Compound  Case  Theory  Remark  Result
amorphous HfO2 with 6.7 OH per nm²  reaction O-H* + HfCl4 → O-HfCl3* + HCl at a full inhibitor layer of FC6H4NH2 (bound by FC6H4NH2 + OH* → C6H5NF* + H2O; 3.3 per nm²), 1.19 nm² cell  rev-vdW-DF2//r2SCAN+rVV10  not checked against measurements; from a constrained structure, not a true saddle; one patch of a glass that a learned potential made; the top may be a constrained point on the way into the layer  transition-state level, with the zero of energy at the separated reactants -0.27 eV; ETS(inhibited) − ETS(uninhibited), each at its best site 1.05 eV
amorphous WO3 with 4.1 OH per nm² (a model of tungsten's native oxide), carrying the product of O-H* + RuCp2 → O-Ru(C5H5)* + CpH  H2 adsorbed, 1.46 nm² cell, gas at 10 Pa  transition-state theory on r2SCAN+rVV10  not checked against measurements; one patch of a glass that a learned potential made; the precursor's own reaction is doubtful  log10 θ_mol,eq (fractional, non-reactive) at 250 °C -7.0
a-Si₃N₄ slab terminated by NH₂ (4.3 nm⁻²) and NH (4.3 nm⁻²)  reaction [C2H3O2]* + MoCp2H2 → H* + [C2H3O2]MoH(C5H5)2 (MoCp2H2 = bis(cyclopentadienyl)dihydridomolybdenum) at a full inhibitor layer of acetic acid (bound by AcOH + NH2* → C2H3O2* + NH3; 4.3 per nm²), less one molecule per cell,, 1.16 nm² supercell, gas pressure 10 Pa  transition-state theory on HSE06-D3(BJ)//r2SCAN+rVV10  not checked against measurements; a higher saddle may lie on the way; an unconfirmed saddle; its edge-sharing tetrahedra may be unusually reactive; one patch of a glass that a learned potential made; the slab has a lower form; with estimated vibrations  log10(r_net / s⁻¹) per site at 150 °C, competing reactions neglected -28.5; log10(r_net / s⁻¹) per site at 250 °C, competing reactions neglected -23.4; log10(r_net / s⁻¹) per site at 350 °C, competing reactions neglected -19.9
amorphous Al2O3 with 7.2 OH per nm²  H2 adsorbed on a full inhibitor layer of 2,2,6,6-tetramethyl-3,5-heptanedione (enol) (bound by Hthd + OH* → C11H19O2* + H2O; 1.8 per nm²), 1.11 nm² cell  HSE06-D3(BJ)//r2SCAN+rVV10  r2SCAN+rVV10 missed its lab check on layers' densities and losses; one patch of a glass that a learned potential made; the slab has a lower form  non-dissociative adsorption energy (negative if bound) -0.10 eV
clean W(110) surface  reaction HfI4 → HfI3* + I* at a full inhibitor layer of aniline (bound by aniline → C6H6N* + ½ H2; 2.7 per nm²), 1.48 nm² surface unit cell  r2SCAN+rVV10  -  Hf–I distance of the forming or breaking bond in the activated complex 3.18 angstrom; Hf–W distance of the forming or breaking bond in the activated complex 4.59 angstrom; I–W distance of the forming or breaking bond in the activated complex 3.89 angstrom
amorphous SiO₂ with 4.1 OH/nm²  reaction [C8H17O3P]H* + MoCl5 → [C8H17O3P]MoCl4* + HCl at a full inhibitor layer of octylphosphonic acid (bound by OctPO3H2 + OH* → PC8H18O3* + H2O; 4.1 per nm²), 1.45 nm² surface unit cell  rev-vdW-DF2//r2SCAN+rVV10  not checked against measurements; one patch of a glass that a learned potential made; the slab has a lower form  energy change of reaction from isolated reactants to adsorbed products 1.16 eV; overall reaction energy, separated reactants to separated products 0.14 eV
clean (100)-oriented TiN surface  reaction SiC3H9* + Cl* → SiC2H6Cl* + CH3* at a full inhibitor layer of chlorotrimethylsilane (bound by SiMe3Cl → SiC3H9* + Cl*; 2.2 per nm²), 1.78 nm² surface unit cell  transition-state theory on optB88-vdW//r2SCAN+rVV10  r2SCAN+rVV10 missed its lab check on layers' densities and losses; the products may lie far above their lowest places; with estimated vibrations  log10 of the back-reaction rate constant in s⁻¹ at 250 °C 8.8
clean Mo(110) surface  MoCl5 adsorbed on a full inhibitor layer of iodoethane (bound by EtI → C2H5* + I*; 2.6 per nm²), less one molecule per cell,, 1.54 nm² surface unit cell  transition-state theory on rev-vdW-DF2//r2SCAN+rVV10  not checked against measurements; the inhibitors move aside, over an unknown barrier; with estimated vibrations  Arrhenius E_des for intact molecular desorption at 400 °C 4.51 eV; log10 of the molecular desorption rate constant in s⁻¹ at 250 °C -25.5; log10 of the molecular desorption rate constant in s⁻¹ at 400 °C -15.7; log10 of the molecular desorption rate constant in s⁻¹ at 550 °C -9.6
NH₂/H-terminated Si(100)-(2×1) (one of each per dimer, all NH₂ on the same side of the dimer row)  reaction Si-H* + Ru(EtCp)2 → Si-Ru(EtCp)* + EtCpH (Ru(EtCp)2 = bis(ethylcyclopentadienyl)ruthenium) at a full inhibitor layer of butanethiol (bound by BuSH + NH2* → C4H9S* + NH3; 3.4 per nm²), less one molecule per cell,, 1.18 nm² surface unit cell  optB88-vdW//r2SCAN+rVV10  not checked against measurements  energy change of reaction from isolated reactants to adsorbed products -0.14 eV
bare Cu(111)  reaction [C2H3O2]* + HfI4 → I* + [C2H3O2]HfI3* at a full inhibitor layer of acetic acid (bound by AcOH → C2H3O2* + ½ H2; 6.7 per nm²), less one molecule per cell,, 1.48 nm² cell, gas at 10 Pa  transition-state theory on r2SCAN+rVV10  not checked against measurements; from a constrained structure, not a true saddle; the top may be a constrained point on the way into the layer; with estimated vibrations  log10 of the forward prefactor in s⁻¹ at 250 °C, with the adsorbed state as the initial state 13.1; log10 of the first-order rate constant for reaction of the adsorbed species, in s⁻¹, at 250 °C 7.8
bare Pt(111)  reaction Ru(EtCp)(dmpd) → Ru(EtCp)* + dmpd* (Ru(EtCp)(dmpd) = (2,4-dimethylpentadienyl)(ethylcyclopentadienyl)ruthenium), 1.07 nm² cell  rev-vdW-DF2//r2SCAN+rVV10  not checked against measurements; its electronic state is in doubt  energy change of reaction from isolated reactants to adsorbed products -2.72 eV
clean Ru(0001) surface  reaction Ir(MeCp)(chd) → Ir(MeCp)* + chd* (Ir(MeCp)(chd) = (1,3-cyclohexadiene)(methylcyclopentadienyl)iridium), 1.01 nm² supercell, gas pressure 10 Pa  transition-state theory on r2SCAN+rVV10  this method missed its lab check on sticking probabilities; crowded by its periodic images; the adsorbed molecule has a nearly broken bond; the saddle covers only part of the step; with estimated vibrations  log10 of the forward prefactor in s⁻¹ at 250 °C, with the adsorbed state as the initial state 14.2; log10 of the first-order rate constant for reaction of the adsorbed species, in s⁻¹, at 250 °C -1.5
bare WC(0001) with W termination  reaction Hf(NMe2)4 → C8H23HfN4* + H* (by C-H scission; Hf(NMe2)4 = tetrakis(dimethylamido)hafnium) at a full inhibitor layer of aniline (bound by aniline → C6H6N* + ½ H2; 3.4 per nm²), 0.88 nm² supercell, gas pressure 10 Pa  transition-state theory on optB88-vdW//r2SCAN+rVV10  not checked against measurements; crowded by its periodic images; from a constrained structure, not a true saddle; the final products' energy is unknown; the layer has a lower form; with estimated vibrations  log10(r_net / s⁻¹) per site at 150 °C, competing reactions neglected -17.7; log10(r_net / s⁻¹) per site at 250 °C, competing reactions neglected -15.6; log10(r_net / s⁻¹) per site at 350 °C, competing reactions neglected -14.2
H-covered Si₀.₅Ge₀.₅(100)-(2×1) in which both atoms of every dimer carry one H each  SiH3Cl adsorbed, 1.22 nm² supercell, gas pressure 10 Pa  transition-state theory on ωB97M-V//r2SCAN+rVV10  not checked against measurements; one random arrangement of the alloy  log10 θ_mol,eq (fractional, non-reactive) at 250 °C -8.4
GaN(0001), with OH on three in four of the top Ga atoms and H2O on the rest  inhibitor layer of aniline (bound by aniline + OH* → C6H6N* + H2O), 1.05 nm² cell  optB88-vdW//r2SCAN+rVV10  r2SCAN+rVV10 missed its lab check on layers' densities and losses; sensitive to the site; some protons have moved; the slab has a lower form; this layer may not form  stepwise reaction energy per added molecule for a coverage increase from 0 to 1 molecules/nm² -0.02 eV
Cu2O(100) with 5.6 bridging OH per nm² (a model of copper's native oxide), carrying the product of O-H* + CoCp2 → O-Co(C5H5)* + CpH  reaction Co(C5H5)* + H2 → CoH* + CpH, 1.43 nm² surface unit cell  HSE06-D3(BJ)//r2SCAN+rVV10  not checked against measurements; a spin crossing wasn't calculated; the precursor's own reaction is doubtful  transition-state level, with the zero of energy at the separated reactants 1.22 eV